{"compound": "W3RuIr2", "space_group": "P4/mmm", "method": "HISS", "density of states within about 0.2 eV of the Fermi energy [states/eV per atom]": 0.451}
{"compound": "GeBi2Te4", "space_group": "R-3m", "system": "Zr substituting for Bi, 1 in 8", "method": "r2SCAN+rVV10", "a-axis lattice constant [angstrom]": 4.335, "c-axis lattice parameter [angstrom]": 41.70, "average of the 6 shortest interatomic distances from the doping site [angstrom]": 2.947, "ΔV_atom/V_atom [%]": -0.627}
{"compound": "YPd2Au8", "system": "(100) film, ~7 Å thick, indexed on the ordered crystal's axes, outermost Au replaced by Cu", "method": "HSE06", "remark": "doubtful", "vacuum work function [eV]": 4.61}
{"compound": "rhombohedral HfV2MoO6", "space_group": "R3", "method": "SevenNet-0 (machine-learned potential)", "remark": "doubtful: it relaxed to a cell whose proportions differ from the given one's by over 8%", "G_Hill [GPa]": 36.51, "Hill-averaged Young's modulus [GPa]": 100.4, "elastic stiffness constant C11 [GPa]": 180.6, "elastic stiffness constant C12 [GPa]": 113.9, "elastic stiffness constant C13 [GPa]": 110.4, "elastic stiffness constant C33 [GPa]": 169.8}